First-principles data

With HISS, we obtain for CdMgSe2 (P-4m2, #115) (+1.5% biaxial strain in the (100) plane) a calculated E_g (direct) of 2.590 eV.
With PBEsol, we obtain for ZrTi2N3 (I4/mmm, #139) an electronic density of states near the Fermi level (within about 0.2 eV) of 0.374 states/eV per atom, a G_VRH of 175.7 GPa, an E_VRH of 434.6 GPa, a C11 of 513.1 GPa, a C12 of 214.8 GPa and a C13 of 114.4 GPa.
With WC, we obtain for Hf2Pb3O7 (I4/mmm, #139) a heat of formation of -2.40 eV atom⁻¹.
With PBEsol, we obtain for Zr2VRh (P4/mmm) a C13 of 116.8 GPa, a C33 of 230.9 GPa, a C44 of 61.30 GPa and a Poisson's ratio (Voigt–Reuss–Hill average) of 0.377.
With r2SCAN, we obtain for MoRu2Ni (P-6m2) (at 4.5 GPa) a basal-plane ρλ of 5.392 10⁻¹⁶ Ω m² and a bulk resistivity × MFP, c direction of 6.502 10⁻¹⁶ Ω m².
With PBEsol, we obtain for W3Ta (P2/m, #10) an intrinsic resistivity at 300 K of 4.1 μΩ cm.
With r²SCAN+D3(BJ), we obtain for Na2Pd3O4 (Immm) (+1% uniaxial strain along [001]) a ΔE vs. the undeformed cell of 0.443 meV/atom and a uniaxial tensile stress (negative in compression) of 1.175 GPa.
With rVV10, we obtain for CuAu-type GaCuS2 a lowest optical phonon frequency at Γ (imaginary shown as negative) of 76.17 cm⁻¹.
Calculations on RuInCsH6 (P312, #149) with LDA yield a calculated E_gap of 2.04 eV.
With HSE06, we obtain for dreyerite (VBiO4) (+2.25% biaxial strain in the (001) plane, other dimensions held) a lowest optical phonon frequency at Γ (imaginary shown as negative) of -66.20 cm⁻¹.
With CAM-B3LYP, we obtain for RbCaH2F (P4/mmm) (remark: without LO-TO splitting) a highest phonon wavenumber at q = 0 (without LO–TO splitting) of 1137 cm⁻¹.
Calculations on Al2Mg2Se5 (P-3m1, #164) with SevenNet-l3i5+D3(BJ) (machine-learned potential) yield a lowest optical phonon frequency at Γ (imaginary shown as negative) of 37.64 cm⁻¹.